We ran HSE06-D3(BJ)//r²SCAN+rVV10 on the reaction In* + 3 F* + 2 Ga(NMe2)3(g) → In vacancy + InF(NMe2)2(g) + 2 GaF(NMe2)2(g) at a top In atom (originally bonded to 6 F) on InF3(01-12) surface (1.17 nm² cell) (remark: r2SCAN+rVV10 missed its lab check on which materials etch) and found that its overall reaction energy per removed atom is 4.34 eV. We ran rev-vdW-DF2//r²SCAN+rVV10 on the reaction Al* + 3 F* + 3 HCOOH(g) → Al vacancy + Al(HCOO)3(g) + 3 HF(g) at a top Al atom (originally bonded to 2 O and 2 F) on amorphous Al2O3 with 7.2 F per nm² (1.11 nm² cell) (remark: r2SCAN+rVV10 missed its lab check on which materials etch; one patch of a glass that a learned potential made; the surface is metastable, as it has a lower form) and found that its overall reaction energy per removed atom is 2.78 eV. We ran rev-vdW-DF2//r²SCAN+rVV10 on the etch reaction LaF3(s) + HNMe2(g) → LaF2(NMe2)(g) + HF(g) of bulk solid phase of LaF3 (P-3c1) (remark: only r2SCAN+rVV10 has a lab check's verdict) and found that its overall reaction energy per removed atom is 5.38 eV. When the reaction Zr* + 4 F* + HNMe2(g) → Zr vacancy + ZrF3(NMe2)(g) + HF(g) at a top Zr atom (originally bonded to 6 F) on β-ZrF4 (100) surface (1.54 nm² cell) is calculated with RPBE//r²SCAN+rVV10 (remark: r2SCAN+rVV10 missed its lab check on which materials etch), the overall reaction energy per removed atom is 1.85 eV. We ran ωB97M-V//r²SCAN+rVV10 on the reaction Al* + 3 F* + 2 HCOOH(g) → AlF(HCOO)2(g) + 2 HF(g) at the added Al atom (originally bonded to 5 F) on α-AlF3 (01-12) surface with one additional AlF3 unit on it (1.92 nm² cell) (remark: r2SCAN+rVV10 missed its lab check on which materials etch) and found that its overall reaction energy per removed atom is 3.10 eV. We ran ωB97M-V//r²SCAN+rVV10 on the etch reaction HfF4(s) + HBr(g) → HfF3Br(g) + HF(g) of bulk solid phase of HfF4 (C2/c) (remark: only r2SCAN+rVV10 has a lab check's verdict) and found that its overall reaction energy per removed atom is 2.95 eV. We ran HSE06-D3(BJ)//r²SCAN+rVV10 on the reaction Al* + 3 F* + HI(g) → Al vacancy + AlF2I(g) + HF(g) at a top Al atom (originally bonded to 4 F and 2 O) on amorphous-state AlOF (in a rebuilt form of the surface, 1.39 nm² cell) (remark: r2SCAN+rVV10 missed its lab check on which materials etch; one site of one small amorphous model) and found that its overall reaction energy per removed atom is 5.49 eV. When the reaction Zn* + 2 F* + 2 HI(g) → Zn vacancy + ZnI2(g) + 2 HF(g) at a top Zn atom (originally bonded to 5 F) on ZnF2(110) surface (1.65 nm² cell) is calculated with HSE06-D3(BJ)//r²SCAN+rVV10 (remark: r2SCAN+rVV10 missed its lab check on which materials etch), the overall reaction energy per removed atom is 1.54 eV.